Calculated properties

Hg$_{6}$ZnCdTe$_{8}$ (P1, no. 1) was studied in HSEsol (remark: doubtful: it includes the strain energy of another functional's geometry), where its excess enthalpy over a mechanical mixture of Pc Hg$_{3}$ZnTe$_{4}$ and Pc Hg$_{3}$CdTe$_{4}$ equals 0.584 meV/atom.